Formula  Symmetry  Case  Theory  Remark  Result
beta-LiSn (001) surface  -  10.7 Å film  optPBE-vdW  doubtful  density of states within about 0.2 eV of the Fermi energy 0.464 states/eV per atom
monoclinic Mo3 Se5 Te3 W1  Pm  neutral Se self-interstitial, 24-atom cell, from the pure elements  SCAN  doubtful: it includes the strain energy of another functional's geometry  defect formation enthalpy ΔHf 2.56 eV
triclinic Ag4 Al5 (100) surface  P-1  16.1 Å film  HSE12  -  work function Φ 4.10 eV
InGa4BP6  P3m1  -  HSE06  -  calculated widest DOS gap near the Fermi level EF 0.958 eV; calculated gap between the highest occupied and lowest unoccupied levels 0.958 eV
hexagonal As3 Sn3 Y10  P-62m  neutral Sn on the As site, 32-atom cell  HSE06  -  density of states within about 0.4 eV of the Fermi energy 0.527 states/eV per atom
cubic Cu1 Ge1 Rh2  Fm-3m  neutral missing Ge atom, 32-atom cell  LDA  -  density of states within about 0.4 eV of the Fermi energy 0.817 states/eV per atom
tetragonal Cu8 Ti1  I4/mmm  Cu-site Ag (next to 10 Cu and 2 Ti), 1 in 24  r2SCAN  -  density of states within about 0.4 eV of the Fermi energy 0.618 states/eV per atom
Pt3SSe2Te3  Cm  sheet, 1 layer  r²SCAN+rVV10  doubtful  ionisation energy 6.06 eV
tetragonal Al2 Cu1 Ni1 Ru1  I4mm  -  PBEsol  -  density of states within about 0.2 eV of the Fermi energy 0.443 states/eV per atom; G_Hill 92.38 GPa; Young's modulus E in the Hill approximation 237.6 GPa; C11 266.9 GPa; C12 145.7 GPa; C13 143.9 GPa
Au5Ag2  C2/c  -  SG4  doubtful: it includes the strain energy of another functional's geometry  formation energy from the elements -0.02 eV/atom
monoclinic As2 Be2 Ge2 P1 Sb1  C2  -  HSE06  -  electron effective mass m* 0.31 m0
Ti2W2C3  R3m  -  HISS  -  density of states within about 0.4 eV of the Fermi energy 0.267 states/eV per atom